Calculated properties

When Pca21-phase HfO2 doped with 12.5% La and 6.25% Ce (cation-site basis) and containing 3.12% compensating O vacancies (O-site basis) (0 GPa, Hf26La4Ce2O62 quasirandom supercell, single configuration) is calculated with LDA (remark: the polar phase is strongly distorted), the one third of the trace of the static dielectric tensor at fixed strain is 25.6, the ε11^S (static, a = long axis) is 22.8, the ε22(0), electronic plus ionic, at fixed strain is 26.1 and the clamped static relative permittivity along the polar axis c is 27.8.
We ran LDA on polar orthorhombic (Pca21) Hf0.5Zr0.5O2 with Gd on 6.25% of the cation sites, Ga on 6.25% of the cation sites and compensating vacancies on 3.12% of the O sites (stress-free, one quasi-random Hf14Zr14Gd2Ga2O62 cell) and found that its one third of the trace of the static dielectric tensor at fixed strain is 25.5, its ε11^S (static, a = long axis) is 20.0, its ε22(0), electronic plus ionic, at fixed strain is 25.1 and its clamped static relative permittivity along the polar axis c is 31.5.
When monoclinic P21/c HfO2 co-doped with Lu (3.12%) and Nb (3.12%) on the cation sublattice (0 GPa, Hf30LuNbO64 quasirandom supercell, single configuration) is calculated with LDA, the one third of the trace of the static dielectric tensor at fixed strain is 17.8, the lowest principal low-frequency permittivity at constant strain, electronic plus ionic is 14.4, the intermediate principal static dielectric constant at constant strain is 18.5 and the maximum principal static dielectric constant, strain-clamped is 20.5.
We ran LDA on Mg-doped monoclinic HfO2 (P21/c) with Mg on 3.12% of cation sites and charge-compensating vacancies on 1.56% of O sites (-2% biaxial strain relative to the polar phase's (111) plane, lowest-energy orientation for this phase, one Hf31MgO63 SQS cell) (remark: not checked against measurements; the monoclinic phase is strongly distorted) and found that its one third of the trace of the static dielectric tensor at fixed strain is 20.0, its clamped static ε⊥, with the long axis at approx. 55° and the twofold axis at approx. 55° to the film normal and the normal within its acute angle is 19.5, its average high-frequency dielectric constant ε∞ is 4.91, its lowest principal low-frequency permittivity at constant strain, electronic plus ionic is 15.3, its intermediate principal static dielectric constant at constant strain is 19.4 and its maximum principal static dielectric constant, strain-clamped is 25.5.
When Mg-substituted polar orthorhombic ZrO2 with Mg on 3.12% of cation sites and 1.56% of the O sites vacant to compensate it ((001) epitaxial film, -2% biaxial strain, alloy modeled by one Zr31MgO63 SQS) is calculated with PBEsol (remark: not checked against measurements), the one third of the trace of the static dielectric tensor at fixed strain is 24.8, the out-of-plane static relative permittivity of the film, strain-clamped is 27.9, the average high-frequency dielectric constant ε∞ is 5.44, the ε11^S (static, a = long axis) is 20.9, the ε22(0), electronic plus ionic, at fixed strain is 25.5 and the clamped static relative permittivity along the polar axis c is 27.9.
When HfO2 in the tetragonal P42/nmc structure with Al replacing 6.25% of the cations, charge-balanced by vacancies on 1.56% of the O sites (-1% biaxial strain relative to the polar phase's (001) plane, lowest-energy orientation for this phase, one Hf30Al2O63 SQS cell) is calculated with LDA (remark: the same calculation in r2SCAN+rVV10 missed its lab check; the tetragonal cell is distorted, and is tetragonal only on average), the one third of the trace of the static dielectric tensor at fixed strain is 27.3, the out-of-plane static permittivity at fixed strain, fourfold axis in plane is 31.1, the lowest principal low-frequency permittivity at constant strain, electronic plus ionic is 20.2, the intermediate principal static dielectric constant at constant strain is 28.8 and the maximum principal static dielectric constant, strain-clamped is 33.1.
When ZrO2 in the tetragonal P42/nmc structure with Er replacing 6.25% of the cations, charge-balanced by vacancies on 1.56% of the O sites (+2% biaxial strain relative to the polar phase's (001) plane, lowest-energy orientation for this phase, one Zr30Er2O63 SQS cell) is calculated with PBEsol (remark: the same calculation in r2SCAN+rVV10 missed its lab check; the tetragonal cell is distorted, and is tetragonal only on average), the one third of the trace of the static dielectric tensor at fixed strain is 33.4, the out-of-plane static permittivity at fixed strain, fourfold axis in plane is 32.8, the lowest principal low-frequency permittivity at constant strain, electronic plus ionic is 19.4, the intermediate principal static dielectric constant at constant strain is 32.1 and the maximum principal static dielectric constant, strain-clamped is 48.6.
We ran r2SCAN on the tetragonal P42/nmc phase of Hf0.5Zr0.5O2 with Al on 6.25% of the cation sublattice, 1.56% of O sites vacant for charge compensation and a further 1.56% vacant without compensation (0 GPa, Hf15Zr15Al2O62 quasirandom supercell, single configuration) (remark: the same calculation in r2SCAN+rVV10 missed its lab check; the tetragonal cell is distorted, and is tetragonal only on average; the cell is held, and may deform if free; linear only in small fields; functionals disagree widely) and found that its one third of the trace of the static dielectric tensor at fixed strain is 46.8, its lowest principal low-frequency permittivity at constant strain, electronic plus ionic is 19.6, its intermediate principal static dielectric constant at constant strain is 47.4 and its maximum principal static dielectric constant, strain-clamped is 73.4.